DFT results

crystal; symmetry; method; formation energy [eV/atom]
Nb4Mo; I4/m; PET-OMat-S (machine-learned potential); -0.04
ZrIrCuIn; F-43m; RPA@r2SCAN; -0.48
Ta4ReWMnFe; Pmm2; PET-OMat-S (machine-learned potential); -0.22
ordered Bi2Se0.5S0.5Te2; Pm; rev-vdW-DF2; -0.26